Q: What does ωB97M-V//ωB97X-D3(BJ) give for the gas-phase dissociative ionization e⁻ + Al2Me6 → AlMe3⁺ + AlMe3 + 2 e⁻ (remark: not checked against measurements)?
A: The thermochemical threshold energy at 0 K is 9.75 eV.

Task: estimate the CCSD(T)//ωB97X-D3(BJ) result for the gas-phase dissociative ionization e⁻ + RuHCl3 → RuCl3⁺ + H + 2 e⁻ (remark: not checked against measurements; some of this molecule's thresholds have a large triples correction; a ground state's spin is unsure).
Answer: thermochemical threshold energy at 0 K 11.90 eV